DFT results

Q: What does optB88-vdW give for SnZnSe₂ [P6₃mc]?
A: The V/N is 27.9 Å^3/atom.